According to r2SCAN+SOC, monoclinic Ca4BaTe3Se2 [Cm] (remark: doubtful: it includes the strain energy of another functional's geometry) has a formation energy referenced to the C2/m phases of BaCa4Te5 and BaCa4Se5 of 17.86 meV atom⁻¹.